DFT results

r2SCAN+rVV10 gives orthorhombic VS (vanadium monosulfide) in No. 59 a total magnetic moment per atom of 0.00 μB/atom.
r2SCAN+rVV10 predicts that Li5Pb2Cl13 in P-1 has a total magnetic moment per atom of 0.00 μB/atom.
r2SCAN+rVV10 gives tetragonal ZrSiTe (zirconium silicon telluride) in No. 139 a total magnetic moment per atom of 0.00 μB/atom.
r²SCAN predicts that orthorhombic HoRuSi in No. 62 (remark: 4f moments left out) has a total magnetic moment per atom of 0.00 μB/atom.
GGA-PBEsol gives tetragonal Rh$_{3}$Te in No. 139 (remark: the magnetic order is undecided) a total magnetic moment per atom of 0.04 μB/atom.
r²SCAN predicts that NiCuSn2 in P-3m1 has a total magnetic moment per atom of 0.00 μB/atom.
r2SCAN+rVV10 gives NaRu2P2 in I4/mmm a total magnetic moment per atom of 0.00 μB/atom.
r2SCAN+rVV10 predicts that orthorhombic BaZnF$_{4}$ (barium zinc fluoride) in No. 36 has a total magnetic moment per atom of 0.00 μB/atom.
HSE06+D3 predicts that ZnGaAsI in P63/mmc has a total magnetic moment per atom of 0.00 μB/atom.
optB86b-vdW gives rhombohedral CsCd in No. 166 a total magnetic moment per atom of 0.00 μB/atom.
r²SCAN gives carbon dioxide phase V a total magnetic moment per atom of 0.00 μB/atom.
r²SCAN predicts that rhombohedral Ba$_{4}$Pd$_{11}$Cd$_{2}$ in No. 166 has a total magnetic moment per atom of 0.00 μB/atom.
r2SCAN+rVV10 gives orthorhombic LiBaIn$_{2}$I$_{5}$ in No. 36 a total magnetic moment per atom of 0.00 μB/atom.
r²SCAN gives NaTl2PO4 in P21/m a total magnetic moment per atom of 0.00 μB/atom.
r2SCAN+rVV10 gives trigonal TlCu$_{27}$I$_{28}$ in No. 143 a total magnetic moment per atom of 0.00 μB/atom.
r2SCAN+rVV10 gives ZrPS in P4/nmm a total magnetic moment per atom of 0.00 μB/atom.
r²SCAN predicts that tetragonal LaNiGa$_{3}$ in No. 107 has a total magnetic moment per atom of 0.00 μB/atom.
r²SCAN predicts that hexagonal Dy$_{3}$Ni$_{2}$IrZn$_{3}$ in No. 189 (remark: 4f moments left out) has a total magnetic moment per atom of 0.00 μB/atom.
r²SCAN predicts that monoclinic ZnSnF$_{4}$ in No. 15 has a total magnetic moment per atom of 0.00 μB/atom.
r2SCAN+rVV10 gives monoclinic K$_{2}$PtF$_{4}$ in No. 12 a total magnetic moment per atom of 0.00 μB/atom.
r²SCAN predicts that T2-molybdenum borosilicide has a total magnetic moment per atom of 0.00 μB/atom.
LDA predicts that orthorhombic K$_{2}$ZnSi$_{2}$O$_{6}$ in No. 20 has a total magnetic moment per atom of 0.00 μB/atom.
r²SCAN gives monoclinic NiRh$_{2}$Te$_{4}$ in No. 12 a total magnetic moment per atom of 0.00 μB/atom.
r²SCAN predicts that tetragonal Cs$_{2}$MgF$_{4}$ in No. 139 has a total magnetic moment per atom of 0.00 μB/atom.
r2SCAN+rVV10 predicts that Lu2Ir2Bi in I4/mmm has a total magnetic moment per atom of 0.00 μB/atom.
HSE06+D3 gives triclinic AgBiP$_{2}$S$_{6}$ in No. 2 a total magnetic moment per atom of 0.00 μB/atom.
optB86b-vdW predicts that NbS3 in P21/m has a total magnetic moment per atom of 0.00 μB/atom.
HSE06 predicts that CaAl2Si2-type BaMg$_{2}$As$_{2}$ in No. 164 has a total magnetic moment per atom of 0.00 μB/atom.
r2SCAN+rVV10 predicts that CaThZr2Sb2 in Pmma (remark: the magnetic order is undecided) has a total magnetic moment per atom of 0.21 μB/atom.
r²SCAN gives RhInSn in Fmmm a total magnetic moment per atom of 0.00 μB/atom.
r²SCAN gives Sr2Pt2H in Pmmn a total magnetic moment per atom of 0.00 μB/atom.
GGA-PBEsol predicts that YZn2 in Imma has a total magnetic moment per atom of 0.00 μB/atom.